First-principles data

At the SevenNet-l3i5 (machine-learned potential) level, Ga1 P1 Sr1 in P4/nmm (remark: without LO-TO splitting) shows a top optical phonon of 393 cm-1. According to PET-OMat-S (machine-learned potential), Pb2 Si1 Sn1 in R3m has an elastic constant C44 of 13.70 GPa, a highest zone-centre vibration of the computed cell of 269.6 cm⁻¹, a Poisson's ratio (Hill average) of 0.318, a longitudinal speed of sound in a polycrystal of 2.914 km/s, a transverse speed of sound in a polycrystal of 1.505 km/s and an elastic Debye temperature of 152.7 K. According to PET-OMat-S (machine-learned potential), Ba2 Ga4 Se3 Te5 in Pm has a volume of 34.5 Å³/atom. According to LAK, Ag1 Co1 Mg2 in P4/mmm has an energy of formation of 0.18 eV/atom. According to hybrid DFT (HSE06), Cr1 La1 Si2 in Cmcm (remark: not the ground state) has a net moment of 0.79 μB/atom. According to TASK, Pb3 S1 Se2 Sn1 Te1 in Pmm2 has a calculated band gap of 1.05 eV. According to MACE-MPA-0 (machine-learned potential), Al1 Pd1 Ti1 in P-62m has a shear modulus (Hill average) of 48.28 GPa, a Young's modulus (Hill average) of 128.8 GPa, an elastic constant C11 of 215.7 GPa, an elastic constant C12 of 113.2 GPa, an elastic constant C13 of 104.9 GPa and an elastic constant C33 of 132.4 GPa. According to DFT (r2SCAN), Mg5 S1 Te4 in I-4 (remark: without LO-TO splitting) has a top optical phonon of 306 cm-1.